europium iridium hydride (Eu₃Ir₂H₁₂) in P-3m1, no. 164 was studied in r²SCAN shifted to the HSE06 gap, where its long-wavelength limit of the optical refractive index n∞ equals 2.35, its ε∞ equals 5.53, its RI at 589 nm equals 2.79, its static electronic birefringence equals 0.040, its birefringence value (Δn) at λ = 589 nm equals 0.241 and its absorption threshold for vertical transitions at α = 1 μm⁻¹ equals 1.90 eV.
Within r²SCAN, francium sodium ruthenium fluoride (Fr₂NaRuF₆) in Fm-3m, no. 225 is found to have a magnitude of ms(Ru) with SOC of 0.64 μB and a net spin magnetic moment including spin–orbit interaction of 0.99 μB per formula unit.
WCrLaCaO₆ in Pc, no. 7 was studied in r²SCAN+U, where its b-axis hole effective mass equals 1.8 m_e, its hole mass 3° off the a-axis equals 2.5 m_e and its hole effective mass at 3° from the normal to the ab plane equals 20 m_e.
Within r²SCAN, Ag₂ZnAl intermetallic in Pmm2, no. 25 is found to have a K0 of 101 GPa.
ScLiTeS₄ in Imma, no. 74 was studied in r²SCAN, where its conduction-band effective mass equals 0.34 m_e.
titanium niobium germanide (Ti₅Nb₅Ge₆) in Amm2, no. 38 was studied in r²SCAN, where its reflectance at 450 nm equals 49 %, its reflectance at 550 nm equals 52 %, its reflectance at 633 nm equals 53 % and its reflectance at 650 nm equals 54 %.
Sc₄AuIn₃ intermetallic in P4/mmm, no. 123 was studied in r²SCAN, where its mean Sc Bader volume equals 13.1 Å^3, its mean Au Bader volume equals 27.8 Å^3 and its mean In Bader volume equals 31.1 Å^3.
AgCs₂At₅ in Fmmm, no. 69 was studied in r²SCAN+rVV10, where its occupation n_5p per Cs atom equals 6.0, its occupied Cs 5p band center relative to the valence band maximum equals -8.28 eV, its occupation n_4d per Ag atom equals 9.8, its occupied Ag 4d band center relative to the valence band maximum equals -3.44 eV, its occupation n_6p per At atom equals 5.4 and its occupied At 6p band center relative to the valence band maximum equals -1.71 eV.
Within r²SCAN, Y6Pt2Zn in Immm is found to have an ε1 at 633 nm of -3.3 and an Im(ε) at 633 nm of 18.
Within r²SCAN+rVV10, ScHf2Te4 in C2/m is found to have an ε1 at 633 nm of 7.1 and an Im(ε) at 633 nm of 5.6.
lead uranium oxide (PbUO₄) in C2/c, no. 15 was studied in r²SCAN shifted to the HSE06 gap + SOC, where its long-wavelength limit of the optical refractive index n∞ equals 2.21, its ε∞ equals 4.89, its RI at 589 nm equals 2.29, its static electronic birefringence equals 0.151, its birefringence value (Δn) at λ = 589 nm equals 0.157 and its Abbe number (νd) equals 20.
HfAgIn in Cmcm was studied in r²SCAN, where its principal component of the electric field gradient at the indium site equals 13.0 ×10²¹ V/m², its EFG asymmetry parameter η at the In site equals 0.71, its magnitude of e²qQ/h at the In site equals 243 MHz and its max. NQR freq. (In) equals 38.8 MHz.
Within r²SCAN, HfTiAu₄ intermetallic in P4/mmm, no. 123 is found to have an interband imaginary permittivity ε″ at 3 eV of 13 and an interband imaginary permittivity ε″ at 5 eV of 16.
Within r²SCAN shifted to the HSE06 gap, NH₄YbP₂O₇ in P2₁/c, no. 14 is found to have a n (λ = 589 nm, E at 22° to a) of 1.51, a refractive index along the b axis at 589 nm of 1.52 and a n at 589 nm along the indicatrix axis 36° from the crystallographic c axis of 1.53.
Na2MnGeO4 in Pc was studied in r²SCAN+U, where its rigidity modulus equals 26.1 GPa, its Young's modulus equals 70.0 GPa, its Poisson's ratio (μ) equals 0.34, its density equals 3.56 g/cc, its incompressibility K equals 72.6 GPa and its A^U equals 0.38.
Within r²SCAN+rVV10 shifted to the HSE06 gap, rubidium potassium telluride (RbKTe) in Pnma, no. 62 is found to have an absorption threshold for vertical transitions at α = 1 μm⁻¹ of 2.87 eV, a computed offset of the absorption onset above the band gap of 0.09 eV, an absorption threshold for vertical transitions at α = 10 μm⁻¹ of 3.77 eV, a direct optical absorption coefficient α at λ = 589 nm of 0.00 per μm and an ideal PCE at 0.5 μm absorber thickness (direct transitions only) of 6.3 %.